Simulation summary

LAK on r²SCAN geometries run on non-crystalline In-Ga oxide of metal composition In:Ga = 2:1, Ga atom (bonded to 5 O at 1.84 to 2.16 Å), quenched structure 6, no defects (remark: such values missed their lab check; a learned potential made the glass) finished: ⁷¹Ga quadrupolar coupling constant C_Q = 17.5 MHz
r²SCAN+rVV10 run on α-cristobalite SiO2(101) with 4.9 single silanols per nm², band of the symmetric Si-C stretch of CH3 bonded to Si (mixed with the motion of the slab's own bonds; symmetric Si-O stretch of O bonded to two Si; one mode per cell) at the reacting site after the step O-H* + SiMe3(OEt) → O-SiMe2(OEt)* + CH4, 1.6 nm² cell (remark: the product may have lower forms) finished: mean internuclear distance r of the bonds taking part in the stretch = 1.847 angstrom, Cartesian interatomic force constant along the bond = 16.1 eV/Å²
PBEsol ΔSCF on r²SCAN+rVV10 geometries run on amorphous Al2O3 surface with F at an areal density of 7.2 atoms/nm², Ga atom (bonded to 3 C, and to O of the surface) of intact adsorbed GaEt3, surface coverage 0.90 nm⁻² (remark: not checked against measurements; one small patch, and a learned potential made the glass; the surface is metastable, as it has a lower form; a bond of the surface opens) finished: Ga 2p3/2 core-level binding-energy shift relative to Ga bonded to 3 C in gaseous GaEt3 = 1.01 eV
RPBE on r²SCAN geometries run on H-passivated Si(111) (one H per top-layer Si) after substitution of Br for H at 7.8 nm⁻², recoil ejection of SiBr from the surface, whole SiBr group kicked along the outward surface normal, 3 Si–Si bonds to the surface, group's Si atom 2.23 Å below the topmost atom, 1.15 nm² cell, 0 K (remark: the same calculation in r2SCAN missed its lab check on differences between elements' cohesive energies) finished: rigid separation energy of neutral SiBr from the surface (no atoms relaxed) = 4.87 eV
r²SCAN+rVV10//rev-vdW-DF2 run on reaction Al(C2H5)3* → Al(C2H5)2* + C2H5* on Al/Rh-terminated RhAl(110) precovered with 5.9 Cl per nm², periodic surface cell of 1.01 square nanometres (remark: the same calculation in rev-vdW-DF2 missed its lab check on clean surfaces' barriers; the saddle has no imaginary mode on a rigid slab; the layer rearranges into a higher form than its reference, and a lower one may exist; any barrier to entering the layer is left out) finished: ETS relative to the gas-phase reactant = -0.76 eV
rev-vdW-DF2 run on Ni(CO)4 adsorbed on Ni-terminated δ-Ni2Si(100) (axes b < a < c) precovered with 3.8 CO per nm², periodic surface cell of 1.05 square nanometres (remark: the layer rearranges into a higher form than its reference, and a lower one may exist; it may split as it lands) finished: shortest adsorbate-surface Ni-Ni bond length = 2.52 angstrom, d(C_ads–Ni_surf), shortest = 1.83 angstrom, longest intra-adsorbate Ni-C bond length = 2.04 angstrom, longest intra-adsorbate C-O bond length = 1.17 angstrom
one-shot HSE06 on r²SCAN+rVV10 orbitals and geometries run on a free-standing (111) film of 5 cation layers cut from cubic (fluorite, Fm-3m) CeO2, with 1 × (3 O replaced by 2 N) on each face per 51 Å² cell (remark: not checked against measurements; the k-mesh can miss a band edge) finished: ionisation potential averaged over the two faces = 5.67 eV
r²SCAN+rVV10 run on Y2O3 in the amorphous state, reaction Y-O + NH3 → Y-NH2 + H-O of one molecule with one Y-O bond, one typical site: 2.16 Å bond, attacked Y with 6 O neighbors, leaving O with 4 Y neighbors, angles to the bond 87°, 100° and 105° (remark: a learned potential made the glass; other bonds change too; the attacked bond doesn't fully break; includes a lasting rearrangement of the glass) finished: zero-point energy correction to the transition-state energy relative to the free gas and the empty glass = 0.01 eV
RPBE-D3//r²SCAN+rVV10 run on (3-dimethylaminopropyl)dimethylindium adsorbed on hydroxylated bixbyite In2O3(111), with 3.4 bridging OH per nm², non-dissociative adsorption, θ = 0.56 nm⁻² (remark: not checked against measurements; partly dissociated, with a bond stretched by over 18%; electrons probably enter the slab's conduction band, so it's sensitive to the cell and method; a bond of the surface opens) finished: adsorbate binding energy Eb (more negative = stronger binding) = -1.26 eV
hybrid DFT (HSE06) run on film of HfO2 on SiO2-covered Si(110), O atom (bonded to 2 Hf at 1.89 to 2.06 Å with an angle of 132°; 3.4 Å from the defect's centre; 3.2 Å into the amorphous HfO2 from the SiO2/HfO2 interface nearest the channel's lower face) at interstitial H (charge -1; 3.7 Å into the amorphous HfO2 from the SiO2/HfO2 interface nearest the channel's lower face) in a stack (remark: one small model of the interface; includes a wider rearrangement of the stack) finished: ground-state O partial charge from intrinsic atomic orbitals = -0.74 e
LAK on r²SCAN geometries run on amorphous In-Ga-Zn oxide (In:Ga:Zn = 2:3:1), Ga atom (bonded to 4 O at 1.83 to 1.88 Å) (the 4th highest in coupling of 5 such), defect-free, quenched sample 3 (remark: such values missed their lab check; a learned potential made the glass) finished: ⁷¹Ga quadrupolar coupling constant C_Q = 11.9 MHz
BEEF-vdW on rev-vdW-DF2 geometries run on adsorbate-free Ni(111) surface, ordered monolayer of C6H6O (R-OH → RO* + ½ H2, R = phenyl) (remark: this kind of calculation missed its lab check; at one density or more, a ring has leant over, and binds through its carbons) finished: optimal packing density among 3.21, 3.85 and 4.81 (lowest energy per molecule) = 4.81 molecules/nm²
LAK ΔSCF on r²SCAN geometries run on non-crystalline Ga-Zn oxide of metal composition Ga:Zn = 1:2, Zn atom (neighbours O at 1.94, 1.98 and 2.02 Å; H at 1.60 Å; nearest metal Zn at 2.65 Å; 1.6 Å from the defect) at an O vacancy holding one H (charge -1; as H on metal; the missing O was bonded to 1 Ga and 2 Zn; nearest metals Zn at 1.3 Å, Zn at 2.0 Å, Ga at 2.7 Å, Ga at 3.2 Å and Ga at 3.4 Å) (remark: not checked against measurements; a learned potential made the glass; metals trap two of the electrons, and in HSE06 such forms are almost never as stable as charge +1; without the cell's charged background, about 0.2 eV higher per unit of positive charge) finished: Zn 2p core-level binding energy shift relative to the Zn average in the defect-free film = 0.08 eV
r²SCAN+rVV10 run on unsupported (101) nanosheet comprising 6 cationic layers of t-Hf0.5Zr0.5O2 (P42/nmc), indexed on a 3.6 × 3.6 × 5.2 Å cell, Hf and Zr in alternate planes, with 2 H2O taken up on each face, doped with 1 La for Hf and 1 interstitial H per 45 Å² cell, dopants in the middle layers (remark: not checked against measurements; sensitive to the arrangement of H) finished: mean doping-induced bond-vector change in cation layer 1 from the face with the higher pre-doping vacuum level = 0.09 angstrom, mean doping-induced bond-vector change in cation layer 2 from the face with the higher pre-doping vacuum level = 0.17 angstrom, mean doping-induced bond-vector change in cation layer 3 from the face with the higher pre-doping vacuum level = 0.25 angstrom, mean doping-induced bond-vector change in cation layer 4 from the face with the higher pre-doping vacuum level = 0.39 angstrom, mean doping-induced bond-vector change in cation layer 5 from the face with the higher pre-doping vacuum level = 0.17 angstrom, mean doping-induced bond-vector change in cation layer 6 from the face with the higher pre-doping vacuum level = 0.12 angstrom
G0W0@ωB97X-D3(BJ)//ωB97X-D3(BJ) run on gaseous Ir(C4H6), name: (butadiene)iridium (remark: not checked against measurements) finished: ionisation energy of occupied level 7, counted from the highest, degenerate levels grouped = 9.7 eV, ionisation energy of occupied level 8, counted from the highest, degenerate levels grouped = 10.2 eV, ionisation energy of occupied level 9, counted from the highest, degenerate levels grouped = 10.8 eV, ionisation energy of occupied level 10, counted from the highest, degenerate levels grouped = 12.3 eV, ionisation energy of occupied level 11, counted from the highest, degenerate levels grouped = 13.5 eV, ionisation energy of occupied level 12, counted from the highest, degenerate levels grouped = 13.8 eV
LC-ωPBE-D3(BJ)/SMD//B3LYP-D4 run on Ge–Si bond cleavage in Ge(SiH3)2(OH)-SiH3 (a cluster model of SiGe) by HF together with H3O⁺ in aqueous solution, direct reaction with 1 M pre-associated etchant without forming an adduct, 3 extra explicit solvent waters (remark: this method missed its lab check; ωB97M-V's barriers for Ge and SiGe are far above those from measured etch rates) finished: activation free energy at 25 °C (largest rise from the reactants or any earlier minimum) = 177.2 kJ/mol, log10 of the Eyring rate constant per bond (s⁻¹) at 25 °C and 1 M preassociated etchant = -18.3
hybrid DFT (HSE06) run on HfZrO4 (hafnium zirconate) (Pc, No. 7), nitrogen-aluminum pair (N_O–Al_Hf), polar orthorhombic phase, Hf and Zr in alternate (001) planes, charge +3, spin 1/2, on the O site with 2 Hf and 1 Zr at a mean 2.11 Å, about C1 symmetry, nucleus: Zr with 7 O at 2.05 to 2.32 Å, 3.11 Å from the atom with the most spin finished: ⁹¹Zr quadrupole coupling constant CQ = -24.3 MHz, ηQ = 0.69, Voronoi spin population of the atom = 0.011 electrons, local s-channel spin population (PAW-sphere projection) = 0.003 electrons, net p-electron spin within the atom's projector augmented-wave sphere = 0.002 electrons, d-orbital spin population in the atom's PAW sphere = 0.005 electrons
DFT (PBEsol) run on rhombohedral lanthanum aluminum oxide (R-3c, No. 167), manganese interstitial migration, path: the lowest for long-range travel along one line, charge 0 (remark: rough, as the host's stress is far from linear; a rival form or path lies close; the supercell may bias an open shell's anisotropy; not checked against measurements) finished: strain derivative of the migration barrier for biaxial strain in the (001) plane (tensile positive) = -213 meV/%, minimum strain derivative of the migration barrier over orientations, uniaxial stress along [100] (tensile strain positive) = -293 meV/%, maximum strain derivative of the migration barrier over orientations, uniaxial stress along [100] (tensile strain positive) = 105 meV/%
ωB97M-V/C-PCM//B3LYP-D4 run on cleavage of the Si–O bond in Si(OSiH3)2(CH3)-OSiH3, a molecular model of low-k organosilicate glass, by aqueous H3PO4, microsolvated by 3 extra waters, 1 mol/L etchant, associative route (remark: this method missed its lab check) finished: ΔG of the adduct intermediate with respect to the separate reactants at 25 °C = 75.5 kJ/mol
r²SCAN+rVV10 run on Sc2O3 in the amorphous state, one Ar atom, at one cell's bottleneck, in a ring of 4 Sc and 4 O atoms, centred 1.15 Å from the nearest atom of the undisturbed glass, closest contact Ar to O 2.44 Å, at the transition state (remark: a learned potential made the glass; bonds of the glass change; a lower path may be missing) finished: maximum guest harmonic frequency in the frozen-host approximation = 310 1/cm, 2nd highest harmonic frequency from the guest-only partial Hessian = 230 1/cm
r²SCAN+rVV10 run on NH2 on fluorine-treated MgO(111), bridging F density 13.1 nm⁻², non-dissociative adsorption, θ = 1.09 nm⁻² finished: Q_Bader(adsorbate), net = 0.01 e, VL shift upon adsorption = -0.17 eV, absolute Hirshfeld spin moment of the adsorbate = 0.96 μB
RPBE//rev-vdW-DF2 run on the reaction C2H4* → 2 CH2* on Ir(100) finished: activation barrier relative to the adsorbed reactant = 1.25 eV, ETS relative to the gas-phase reactant = 0.33 eV
LAK on r²SCAN geometries run on InSb (F-43m) with Sn on 3.12% of the In sites (4.5×10²⁰ cm⁻³), periodic array of neutral dopants, at the undoped r2SCAN+rVV10 lattice, no spin-orbit coupling (remark: the same calculation in HSE06 missed its lab check; the sampled k-points may miss some valleys) finished: optical bandgap increase of the undoped host with as many excess electrons in a homogeneous neutralizing background = 0.930 eV, optical mass of the pristine host at the same free-electron density with compensating jellium = 0.185 m₀, unscreened plasma frequency of the undoped host with the same number of electrons in a jellium background = 1.83 eV
r²SCAN ΔSCF on r²SCAN+rVV10 geometries run on bare Ru(0001), C atom (bonded to H and 2 C, and to 2 Ru of the surface) of intact adsorbed Mo(C6H6)2, coverage 0.99 per nm² (remark: not checked against measurements; partly dissociated, with a bond stretched by over 18%; at best metastable, as a reacted form is lower) finished: core-level C 1s binding-energy shift (relative to C bonded to H, 2 C and Mo in gaseous Mo(C6H6)2, after adding the adsorbate-free surface's work function) = -0.23 eV, initial-state part of the C 1s shift (relative to C bonded to H, 2 C and Mo in gaseous Mo(C6H6)2, after adding the adsorbate-free surface's work function) = 2.32 eV, final-state (screening) part of the C 1s shift (relative to C bonded to H, 2 C and Mo in gaseous Mo(C6H6)2, after adding the adsorbate-free surface's work function) = -2.55 eV